Computed values

When Mg2Zn3O8H8Br4Cl2 in P-1 is calculated with r2SCAN+rVV10, the theoretical Kane parameter Ep for the transition across the lowest direct bandgap is 0.00 eV.
We ran PBEsol on the (010) surface of Ta8MoGa2Sn in Cccm and found that its specific surface energy is 2.13 J m-2.
When Cl₂I₂MgRb₂ in I4/mmm is calculated with HSE06, the theoretical electronic band gap is 4.66 eV.
We ran r2SCAN on CuIn2PS2 in I-4m2 and found that its enthalpy of formation is -0.54 eV per atom.
When KTlSe in P3m1 is calculated with r2SCAN+rVV10, the enthalpy of formation is -0.85 eV per atom.
We ran r2SCAN on Au₅CdSi in Cmcm and found that its magnetic moment per atom is 0.00 μ_B/atom.
We ran r2SCAN on Mg₃N₂ in Pbcn and found that its bulk modulus B is 125 GPa.
We ran r2SCAN on Ca₃O₈Sc₄ in Cmcm and found that its shear modulus is 81 GPa and its elastic modulus (E) is 206 GPa.
When Ag₂Cs₂Cu₂TaTe₈V in P1 is calculated with r2SCAN+rVV10, the max. principal κL (300 K, BTE, r2SCAN) is 0.47 W/m-K.
We ran r2SCAN+rVV10 on F₆InP in Pa3̄ and found that its volumetric mass density is 3.79 g/cm³, its energy relative to competing phases is 39 meV/atom and its cohesive energy per atom is 4.07 eV per atom.
We ran r2SCAN on Al₃BCs₄O₁₆Ti₄ in I4̄2m and found that its volumetric mass density is 3.42 g/cm³, its energy relative to competing phases is 21 meV/atom and its cohesive energy per atom is 5.99 eV per atom.
When MgN₂Sn in P4̄m2 is calculated with HSE06, the magnetic moment per atom is 0.00 μ_B/atom.
We ran HSE06 on cinnabar HgTe in P3₁21 and found that its theoretical electronic band gap is 0.97 eV. As measured, HgTe (F-43m) has a band gap of 0.0 eV (300 K).
We ran r2SCAN on O-form O₅P₂ and found that its bulk modulus B is 43 GPa. Measurements on O5P2 (amorphous) find a bulk modulus of 25.3 GPa.
We ran HSE06 on BeK₄Sb₂ in R3̄m and found that its theoretical electronic band gap is 1.69 eV.
When hexagonal MoU₂ (0001) is calculated with r2SCAN+rVV10, the specific surface energy is 2.59 J m-2.
We ran G0W0@r2SCAN, with spin-orbit coupling where it matters, averaged at 300 K, over all directions on Ga₂LiSbTe₂ in I4̄m2 (start: r²SCAN, carriers: holes) and found that its direction-averaged hole mass from G0W0 is 0.42 m_e.
We ran r2SCAN+U on Mn3Nb6O11 in P-3m1 and found that its enthalpy of formation is -2.46 eV per atom.
We ran linear response in LDA on Sc3O2S2 in R-3m and found that its highest Stoner factor is 0.43.
When Al₂Ca₃Si₃Zn in P6̄2m is calculated with r2SCAN, the enthalpy of formation is -0.48 eV per atom.
We ran HSE06 on Ba₂O₄Ta in I4/mmm and found that its volume is 15.9 A^3/atom.
We ran r2SCAN on O₁₂ScY₇ in C2/c and found that its shear modulus is 67 GPa and its elastic modulus (E) is 176 GPa.
When BiScTe₃ in R3m is calculated with HSE06 (remark: without spin-orbit coupling), the theoretical electronic band gap is 1.31 eV.
We ran PBEsol on GeTi in Pnma and found that its shear modulus is 80 GPa and its elastic modulus (E) is 202 GPa.